DFT results

Crystal & Symmetry & System & Theory & Remark & Computed band gap [eV] \\
\hline
Na2PtC2 & P-3m1 & - & LDA & doubtful: the gap is so narrow that the bands may be crossed or inverted & 0.1 \\
BaSrHf2O6 & P4/mmm & +1.6% biaxial (110) strain at constant perpendicular cell length & PBEsol & - & 3.4 \\